PbMn [Pm-3m]; LDA; magnetic moment 1.8 μ_B/atom
rhombohedral TiBaO3, +1.2% biaxial strain in the (0001) plane; rigid-ion Morse (force field) (remark: doubtful); lowest zone-centre optic mode frequency (negative when imaginary) 182.7 cm^-1
Ge3SeTe2 [C2/m], at 4 GPa; HSE03; computed band gap 0.2 eV
SnSi2O6 [C222], +1.5% biaxial strain in the (100) plane; PW91 (remark: doubtful); directional harmonic mean hole mass ⟨1/m_h*⟩⁻¹ 2.007 m_e
AgSc2GeN4 [P-6m2], +1.5% shear strain between [0001] and [11-20]; SevenNet-0 (machine-learned potential); strain energy per atom 0.488 meV/atom; shear stress component 0.781 GPa
HgInNaEu [P4/nmm]; PBE; enthalpy of formation -0.3 eV/atom
In4NPAs2 [Pm], -2.4% uniaxial strain along [010]; PBE; strain energy per atom 3.597 meV/atom; uniaxial stress (tension positive) -1.754 GPa
Al3GaIn2N6 [Cm]; MACE-MPA-0+D3(BJ) (machine-learned potential); enthalpy of formation -0.9 eV/atom
Ir3La [R-3m], at 16 GPa; r2SCAN; DOS within ~0.4 eV of E_F 0.802 states/eV per atom
CdSb2SnS6, 2D slab; PBEsol; valence band maximum below the vacuum level 5.7 eV
S [P3221]; r2SCAN+D3(BJ); lattice parameter a 7.537 angstrom; lattice parameter c 4.357 angstrom; mass density 2.236 g/cm3; mean NN distance 2.056 angstrom; shortest S–X distance (X in the first shell) 2.053 angstrom; first-shell S bond distance (max.) 2.063 angstrom [observed: S (S8 molecular solid, Fddd): density = 2.07 g/cm³ (298 K)]
ordered Sn0.75Si0.25O2 [R-3]; PBE; CBM effective mass 0.15 m_e
Zr3N [R-3c], -1.5% biaxial strain in the (0001) plane; PBE+rVV10L; density of states at the Fermi level 0.843 states/eV per atom
ordered InSe0.5S0.5 [Pmn21], -0.8% biaxial strain in the (001) plane; r2SCAN; CBM effective mass 0.31 m_e
ordered SnS0.25Se0.75 [Cc]; r2SCAN+rVV10 (remark: doubtful: the k-mesh, or the interpolation on it, may be too coarse); mean atomic volume 26 Å3/atom
ordered Ir2Si0.5Ge0.5 [P-6m2]; PBEsol; DOS within ~0.2 eV of E_F 0.494 states/eV per atom
Sc2MgS4 thiospinel; PBEsol (remark: without LO-TO splitting); highest phonon wavenumber at q = 0 (without LO–TO splitting) 364 cm^-1
TiGeSiO6 [P2], -3.6% uniaxial strain along [001], other dimensions held; rigid-ion Morse (force field); strain energy per atom 10.32 meV/atom; uniaxial stress (tension positive) -5.536 GPa
La2Pd2ZnSn [Pc], +2.4% biaxial strain in the (100) plane; RPBE; DOS within ~0.4 eV of E_F 0.651 states/eV per atom
CuLaOS [P4/nmm]; PBE; CBM effective mass 0.65 m_e
InGa2P2As [Imm2], +1.2% uniaxial strain along [100]; MACE-MPA-0 (machine-learned potential); strain energy per atom 0.954 meV/atom; uniaxial stress (tension positive) 1.070 GPa
ordered AgCl0.5Br0.5 [R-3m], +1.5% biaxial strain in the (0001) plane; PBE0@PBE; computed band gap 2.8 eV
TaNb2N3 [Immm]; PBEsol; mean atomic volume 11 Å3/atom
ordered SnS1.25Se0.75 [R3m], -1.5% uniaxial strain along [1-100]; LDA; mean atomic volume 23 Å3/atom
CuSr2AsO6 [Fm-3m]; PBEsol; DOS within ~0.2 eV of E_F 0.575 states/eV per atom
ordered Sc0.75In0.25N [R-3m]; PBE; lattice parameter a 3.235 angstrom; lattice parameter c 31.39 angstrom; mass density 5.354 g/cm3; mean NN distance 2.266 angstrom; shortest N–X distance (X in the first shell) 2.246 angstrom; first-shell N bond distance (max.) 2.327 angstrom
Pd3CuSn4 [P-3m1]; PBE; mass density 8.748 g/cm3; mean NN distance 2.735 angstrom; lattice parameter a 4.114 angstrom; lattice parameter c 11.11 angstrom; Pd-site bond length averaged over the 8 nearest neighbours 2.771 angstrom
ordered In0.5Ga0.5P [P3m1], +2% uniaxial strain along [0001]; PBEsol; lattice parameter a 3.968 angstrom; lattice parameter c 6.721 angstrom; mass density 4.466 g/cm3; mean NN distance 2.419 angstrom; shortest In–X distance (X in the first shell) 2.499 angstrom; first-shell In bond distance (max.) 2.571 angstrom
Fe3Si [Pm-3m]; PBEsol; mass density 7.420 g/cm3; mean NN distance 2.492 angstrom; lattice parameter a 3.524 angstrom; Si-site bond length averaged over the 12 nearest neighbours 2.492 angstrom [observed: Fe3Si (Fm-3m): density = 7.191 g/cm³ (single crystal, 293 K)]
Si2GeO6 [C222], +1% biaxial strain in the (010) plane; LDA; strain energy per atom 1.400 meV/atom; mean in-plane normal stress in the tension-positive convention 1.690 GPa
GeTiCSn [Pmm2], on the lattice of GePbCSn; PBE; mean NN distance 2.397 angstrom; Ti-site bond length averaged over the 2 nearest neighbours 2.215 angstrom
Si2N2O [Cmc21], -1% biaxial strain in the (001) plane; PBEsol; computed minimum direct band gap 5.086 eV